DFT results

[r²SCAN+rVV10] ZnIBr (space group Ima2): Vzz at the Zn nucleus = -0.81 ×10²¹ V/m², EFG asymmetry (Zn) = 0.73, magnitude of CQ(Zn) = 2.40 MHz, highest nuclear quadrupole resonance frequency of zinc = 0.665 MHz, Vzz at the I nucleus = -39.3 ×10²¹ V/m², EFG asymmetry (I) = 0.19
[r²SCAN+rVV10] PbB₂Br₈ (space group C2/c): average Bader volume of Pb = 24.2 Å3, average Bader volume of B = 4.5 Å3, average Bader volume of Br = 35.9 Å3